Calculated properties

Formula & Case & Method & Remark & Result \\
\hline
bare Ru(0001) & reaction Ru(tmm)(CO)3 → Ru(tmm)(CO)2* + CO* (Ru(tmm)(CO)3 = tricarbonyl(trimethylenemethane)ruthenium) at a full inhibitor layer of (3-aminopropyl)triethoxysilane (bound by APTES → SiC9H22NO3* + ½ H2; 1.3 per nm²), 1.57 nm² cell & r2SCAN+rVV10 & the inhibitors move aside, over an unknown barrier & q_Bader of the reacting C atom at the transition state 0.69 e \\
a-SiO2 with an OH site density of 4.1 sites/nm² & reaction O-[C3H9Si]* + Co(iPr-amd)2 → O-Co(iPr-amd)* + [C3H9Si]iPr-amd (Co(iPr-amd)2 = bis(N,N'-diisopropylacetamidinato)cobalt) at a full inhibitor layer of (dimethylamino)trimethylsilane (bound by SiMe3(NMe2) + H* → SiC3H9* + C2H7N; 2.8 per nm²), less one molecule per cell,, supercell area 1.45 nm², p_gas = 10 Pa & transition-state theory on HSE06-D3(BJ)//r2SCAN+rVV10 & not checked against measurements; a higher saddle may lie on the way; an unconfirmed saddle; one patch of a glass that a learned potential made; the separated products may be too high; the slab has a lower form; with estimated vibrations & log10 of the net rate per site in s⁻¹ at 150 °C, ignoring competing reactions -38.6; log10 of the net rate per site in s⁻¹ at 250 °C, ignoring competing reactions -32.2; log10 of the net rate per site in s⁻¹ at 350 °C, ignoring competing reactions -27.8 \\
a-Al2O3 with an OH site density of 7.2 sites/nm² & reaction [C8H17O3P]H* + MoO2Cl2 → [C8H17O3P]MoO2Cl* + HCl at a full inhibitor layer of octylphosphonic acid (bound by OctPO3H2 → OctPO3H2*; 4.5 per nm²), supercell area 1.11 nm², p_gas = 10 Pa & transition-state theory on rev-vdW-DF2//r2SCAN+rVV10 & not checked against measurements; a chelated product may be lower; from a constrained structure, not a true saddle; one patch of a glass that a learned potential made; the constraint may raise the top; the products lie above the transition state; the reference layer relaxed to a lower form; the slab has a lower form; with estimated vibrations & log10 of the net rate per site in s⁻¹ at 250 °C, ignoring competing reactions -13.0; log10 of the net rate per site in s⁻¹ at 400 °C, ignoring competing reactions -10.2; log10 of the net rate per site in s⁻¹ at 550 °C, ignoring competing reactions -8.3 \\
a-HfO2 with an OH site density of 6.7 sites/nm² & trimethylgallium adsorbed on a full inhibitor layer of aniline (bound by aniline + OH* → C6H6N* + H2O; 4.2 per nm²), less one molecule per cell,, supercell area 1.19 nm², p_gas = 10 Pa & transition-state theory on r2SCAN+rVV10 & not checked against measurements; one patch of a glass that a learned potential made; with estimated vibrations & lg θeq for molecular adsorption at 250 °C, with no reactions considered -6.1 \\
NiAl (110), bare & reaction Hf(OtBu)4 → Hf(OtBu)3* + OtBu* (Hf(OtBu)4 = tetrakis(tert-butoxo)hafnium), in-plane cell area 0.92 nm² & r2SCAN+rVV10 & crowded by its periodic images; the saddle may be that of another motion & q_Bader of the reacting Al atom at the transition state 1.84 e; q_Bader of the reacting Hf atom at the transition state 2.37 e; q_Bader of the reacting O atom at the transition state -1.35 e \\
bare (001) face of TiSi2 in the C54 structure (Strukturbericht notation) & reaction Ru(acac)3 → C15H20O6Ru* + H* (by C-H scission; Ru(acac)3 = tris(acetylacetonato)ruthenium), in-plane cell area 1.57 nm² & optB88-vdW//r2SCAN+rVV10 & r2SCAN+rVV10 missed its lab check on barriers; crowded by its periodic images; other bonds change too; the adsorbed molecule has a nearly broken bond; the slab has a lower form & Ea from the adsorbed state 1.08 eV \\
bare tungsten(110) & Mo(CO)6 adsorbed on a full inhibitor layer of aniline (bound by aniline → C6H6N* + ½ H2; 2.7 per nm²), in-plane cell area 1.48 nm² & r2SCAN+rVV10 & - & d_min(O_molecule–H_inhibitor) 2.49 Å; height of the precursor Mo atom above the topmost heavy atom of the undisturbed layer 1.6 Å; Bader net charge of the adsorbate -0.06 e \\
bare copper(111) & reaction [C4H10O3Si]H* + Ru(EtCp)2 → [C4H10O3Si]Ru(EtCp)* + EtCpH (Ru(EtCp)2 = bis(ethylcyclopentadienyl)ruthenium) at a full inhibitor layer of butyltrihydroxysilane (bound by Si(nBu)(OH)3 → SiC4H11O3* + ½ H2; 5.4 per nm²), less one molecule per cell,, supercell area 1.48 nm², p_gas = 10 Pa & transition-state theory on optB88-vdW//r2SCAN+rVV10 & not checked against measurements; from a constrained structure, not a true saddle; the reference layer relaxed to a lower form; with estimated vibrations & log10 of the rate constant from the adsorbed state in s⁻¹ at 250 °C -29.2 \\
hydroxylated monoclinic ZrO2(-111), with 4.5 bridging OH per nm² & tetrakis(dimethylamido)zirconium adsorbed on a full inhibitor layer of acetylacetone (enol) (bound by Hacac + OH* → C5H7O2* + H2O; 3.0 per nm²), 1.33 nm² cell, gas at 10 Pa & transition-state theory on ωB97M-V//r2SCAN+rVV10 & not checked against measurements; with estimated vibrations & lg θeq for molecular adsorption at 250 °C, with no reactions considered -8.6 \\
hydroxylated hexagonal La2O3(0001) (10.0 OH/nm²) & reaction O-H* + MoCl5 → O-MoCl4* + HCl at a full inhibitor layer of aniline (bound by aniline + OH* → C6H6N* + H2O; 3.3 per nm²), supercell area 1.20 nm², p_gas = 10 Pa & transition-state theory on HSE06-D3(BJ)//r2SCAN+rVV10 & not checked against measurements; a surface atom is drawn up, over an unknown barrier; from a constrained structure, not a true saddle; other bonds change too; the adsorbed precursor is ionized, so this holds only at about one per cell; the reference layer relaxed to a lower form; the slab has a lower form; the surface has many forms, and lower ones may exist; the true top may be higher; with estimated vibrations & log10 of the net rate per site in s⁻¹ at 250 °C, ignoring competing reactions 1.5; log10 of the net rate per site in s⁻¹ at 400 °C, ignoring competing reactions 0.8; log10 of the net rate per site in s⁻¹ at 550 °C, ignoring competing reactions 0.4 \\
TiN (100), bare & MoO2Cl2 adsorbed on a full inhibitor layer of 2,2,6,6-tetramethyl-3,5-heptanedione (enol) (bound by Hthd → C11H19O2* + ½ H2; 1.7 per nm²), supercell area 1.78 nm², p_gas = 10 Pa & transition-state theory on rev-vdW-DF2//r2SCAN+rVV10 & not checked against measurements; it binds more strongly between the inhibitors; its electronic state is in doubt; the adsorbed precursor is ionized, so this holds only at about one per cell; with estimated vibrations & lg θeq for molecular adsorption at 400 °C, with no reactions considered -5.7 \\
non-crystalline Si3N4 with areal densities of 4.3 F and 4.3 NH per square nanometre & reaction Hf(MeCp)2Me(OMe) → Hf(MeCp)2(OMe)* + Me* (opening one of the surface's Si-N bonds; Hf(MeCp)2Me(OMe) = methoxo(methyl)bis(methylcyclopentadienyl)hafnium), in-plane cell area 1.16 nm² & HSE06-D3(BJ)//r2SCAN+rVV10 & r2SCAN+rVV10 missed its lab check on barriers; its edge-sharing tetrahedra may be unusually reactive; one patch of a glass that a learned potential made; the saddle may be that of another motion; the slab has a lower form & Ea from the adsorbed state 1.28 eV; apparent activation energy relative to the separated reactants 0.11 eV \\
hydroxylated (0001) surface of wurtzite ZnO with 5.6 bridging OH groups per nm² & reaction O-H* + HfCp(NMe2)3 → O-Hf(C5H5)(NMe2)2* + HNMe2 (HfCp(NMe2)3 = (cyclopentadienyl)tris(dimethylamido)hafnium), in-plane cell area 1.08 nm² & rev-vdW-DF2//r2SCAN+rVV10 & r2SCAN+rVV10 missed its lab check on barriers; a lower path may exist; other bonds change too; the polar slab has an unscreened field & apparent activation energy relative to the separated reactants -1.75 eV \\
bare molybdenum(110) & reaction MoO2Br2 → MoOBr2* + O* at a full inhibitor layer of acetylacetone (enol) (bound by Hacac → C5H7O2* + ½ H2; 3.3 per nm²), in-plane cell area 1.54 nm² & r2SCAN+rVV10 & not checked against measurements; the top may be a constrained point on the way into the layer & apparent activation energy relative to the separated reactants -0.38 eV; transition-state destabilization by the inhibitor (positive if raised), inhibited minus uninhibited surface at their respective best sites 5.19 eV \\
amorphous WO3 with 4.1 OH per nm² (a model of tungsten's native oxide) & H2O adsorbed on a full inhibitor layer of 3-hexyne (bound by hexyne + H* → C6H11*; 2.7 per nm²), 1.46 nm² cell & r2SCAN+rVV10 & one patch of a glass that a learned potential made & minimum interatomic distance between H of the adsorbed molecule and O of the substrate surface 1.85 Å; Bader net charge of the adsorbate -0.02 e \\
bare rhodium(111) & MoCl5 adsorbed on a full inhibitor layer of aniline (bound by aniline → C6H6N* + ½ H2; 3.0 per nm²), less one molecule per cell,, in-plane cell area 0.99 nm² & rev-vdW-DF2//r2SCAN+rVV10 & not checked against measurements; its electronic state is in doubt; r2SCAN+rVV10's magnetism here may be an artefact & molecular adsorption energy (negative if bound) -2.49 eV \\
TiN(111), with a full layer of NH in the places of the next N versus amorphous SiO2 with 4.1 OH per nm² & initial uptake of bis(cyclopentadienyl)ruthenium with no inhibitor, precursor at 10 Pa & transition-state theory on rev-vdW-DF2//r2SCAN+rVV10 (no better than guessing on published processes) & this method missed its lab check on sticking probabilities; first steps on ideal surfaces, not a film's selectivity; one patch of a glass that a learned potential made; the slab has a lower form; this approach missed its lab check on selectivity & decadic logarithm of the precursor uptake rate on TiN covered with NH divided by that on SiO2 at 150 °C -14.7; decadic logarithm of the precursor uptake rate on TiN covered with NH divided by that on SiO2 at 250 °C -12.6; decadic logarithm of the precursor uptake rate on TiN covered with NH divided by that on SiO2 at 350 °C -11.1 \\
Ge(100)-(2×1), with one H on each dimer atom & tricarbonyl(trimethylenemethane)ruthenium adsorbed, 1.28 nm² cell & rev-vdW-DF2//r2SCAN+rVV10 & not checked against measurements & molecular adsorption energy (negative if bound) -0.35 eV \\